According to PBEsol on r2SCAN geometries, Ni impurity in TiC (Fm-3m) (rich limits from the elemental reference phases or the onset of spontaneous vacancy formation, neglecting secondary compound phases) (remark: the same calculation in r2SCAN missed its lab check) has an equilibrium activation energy for diffusion by the C vacancy mechanism, relative to its most stable site (Ti-rich limit) of 2.08 eV and an equilibrium activation energy for diffusion by the C vacancy mechanism, relative to its most stable site (C-rich limit) of 3.27 eV. According to optB88-vdW//r2SCAN+rVV10, the reaction Ru(dmpd)2 → C14H21Ru* + H* (by C-H scission, on the surface's metal atoms; Ru(dmpd)2 = bis(2,4-dimethylpentadienyl)ruthenium) on bare cubic TaN(100), distorted (1.54 nm² supercell) (remark: r2SCAN+rVV10 missed its lab check on barriers; its electronic state is in doubt; other bonds change too; the ideal slab's distortion is peculiar to this cell) has a ΔE‡ relative to the separated reactants of -3.95 eV. According to PBEsol + transition-state theory with r2SCAN vibrations, the Al adatom on Al-terminated D019 Al3Y(10-11) (most stable bulk-truncated termination) (remark: the same calculation in r2SCAN missed its lab check on pure metals' adatoms; this ideal face wouldn't be stable in equilibrium) has a log10[Dd (cm²/s)] across [010] at T = 300 °C of -8.9, a common logarithm of the surface mass-transport product δD (cm³/s) across [010] in stoichiometric material at 100 °C of -23.3, a common logarithm of the surface mass-transport product δD (cm³/s) across [010] in stoichiometric material at 300 °C of -18.4 and a common logarithm of the surface mass-transport product δD (cm³/s) across [010] in stoichiometric material at 400 °C of -17.1. At the HSE06 on r2SCAN geometries level, an In atom (neighbours O at 2.13, 2.14, 2.23, 2.23, 2.25 and 2.43 Å; nearest metal Zn at 3.29 Å; 3.11 Å from the defect) at interstitial H (charge 0; as H on metal; nearest metals Ga at 1.8 Å, Zn at 2.6 Å, Zn at 2.7 Å, Ga at 2.7 Å and In at 3.1 Å) in amorphous In-Ga-Zn oxide (In:Ga:Zn = 5:1:6) (remark: a learned potential made the glass; this form is never the stable one in HSE06) shows a s-channel spin population in the atom's projector augmented-wave sphere of -0.002 electrons, an on-site p spin magnetisation within the PAW radius of -0.002 electrons and a nd↑ − nd↓ in the atom's PAW sphere of 0.000 electrons. At the transition-state theory on HSE06-D3(BJ)//r2SCAN+rVV10 level, the reaction [C4H10O3P]H* + Hf(NEtMe)4 → [C4H10O3P]Hf(NEtMe)3* + HNEtMe (Hf(NEtMe)4 = tetrakis(ethylmethylamido)hafnium) at a full inhibitor layer of butylphosphonic acid (bound by BuPO3H2 + OH* → PC4H10O3* + H2O; 3.3 per nm²) on non-crystalline HfO2 with 6.7 surface OH groups per square nanometer (1.19 nm² supercell, gas pressure 10 Pa) (remark: not checked against measurements; from a constrained structure, not a true saddle; one patch of a glass that a learned potential made; with estimated vibrations) shows an Arrhenius activation energy for reaction from the adsorbed state (250 °C) of 0.51 eV, a decadic logarithm of the rate coefficient in s⁻¹ for reaction out of the adsorbed state at 250 °C of 4.5, a log kb (base 10, backward reaction, s⁻¹) at 250 °C of 2.7 and a log10 of the probability of reaction per gas-surface collision at 250 °C of -9.1. According to optB88-vdW//rev-vdW-DF2, the reaction SiCl2F2* → SiClF2* + Cl* on Si-terminated tetragonal WSi2(112) (remark: the same calculation in rev-vdW-DF2 missed its lab check; the saddle is mainly another motion than the bond's breaking) has an activation energy (Ea) relative to the adsorbed reactant state of 0.38 eV and a TS energy vs. gas-phase reactant of -0.04 eV. According to r2SCAN-D4/SMD//B3LYP-D4 with no outer waters, the aqueous conversion of [TiO(OH)4]²⁻ to [Ti(H3SiO4)(OH)5]²⁻ by uptake of one neutral H4SiO4 molecule (ligand, in any protonation state: silicate) (remark: not checked against measurements, and ωB97M-V/SMD's mean absolute error on binding constants is 8.1 log units) has a log K at 25 °C of 5.2. At the B2GP-PLYP-D3(BJ)//ωB97X-D3(BJ) level, the reaction BH3(g) → BH2(g) + H(g) (remark: not checked against measurements) shows a bond cleavage energy at 0 K of 4.41 eV. At the CCSD(T)//ωB97X-D3(BJ) level, the electron-induced loss of a singly charged chlorine cation from gas-phase AlCl(OH) leaving neutral Al(OH) and 2 free electrons (remark: not checked against measurements) shows a thermochemical threshold Eth(0 K) of 15.85 eV. According to r2SCAN ΔSCF on r2SCAN+rVV10 geometries, a surface O atom (bonded to Ga, Zn and In, and to Mo of the adsorbate; 1.9 Å below the adsorbate-free surface's top heavy atom) beside intact adsorbed MoO2Cl2 on clean amorphous InGaZnO4 surface (θ = 0.86 nm⁻²) (remark: its lab check passed, but had no case like this; one small patch, and a learned potential made the glass; partly dissociated, with a bond stretched by over 18%; at best metastable, as a reacted form is lower) has an O 1s core-electron binding energy (CEBE) from the adsorbate-free substrate's vacuum level on a scale anchored to one measured line of 536.34 eV, an O 1s CLS relative to the substrate component of 0.30 eV, an initial-state contribution to the substrate-referenced oxygen 1s binding-energy shift of 0.36 eV and an O 1s core-level shift from the substrate line (final-state part only) of -0.06 eV. At the transition-state theory on ωB97M-V//PBE0-D3(BJ) level, the gas-phase reaction HfF4 + H2O → HfF3(OH) + HF (remark: not checked against measurements; the saddle lies below the separated products; the barrier from the reactants' complex may be much higher) shows a log10 of the rate per molecule in s⁻¹ at a co-reactant partial pressure of 100 Pa and 200 °C of 3.1, a log10 of the rate per molecule in s⁻¹ at a co-reactant partial pressure of 100 Pa and 300 °C of 3.2 and a log10 of the rate per molecule in s⁻¹ at a co-reactant partial pressure of 100 Pa and 400 °C of 3.2. According to rev-vdW-DF2, an ordered monolayer of the alkene C6H12 (Si-H* + R-CH=CH2 → Si-CH2CH2R*, R = butyl) on Si(111) with every atop Si site capped by one H atom (grafting density 3.91 molecules/nm², 2 per simulation cell) has a tail gauche bond count of 0 per cell, a mean count of surface attachment bonds of 1 per molecule and an average length of the bonds between the molecule's carbon and surface silicon of 1.92 Å.